Simulation summary

bare Ru(0001), surface Ru atom (bonded to 9 Ru, and to Ga of the adsorbate; level with the adsorbate-free surface's top heavy atom; one of 3 alike) beside the adsorbed product of the step GaMe3 → GaMe2* + Me*, coverage 0.99 per nm²; r²SCAN+rVV10 (remark: the product may have lower forms); shortest bond length Ru-Ru: 2.58 Å; longest bond length Ru-Ru: 2.74 Å; bond length Ru-Ga (to the adsorbate): 2.57 Å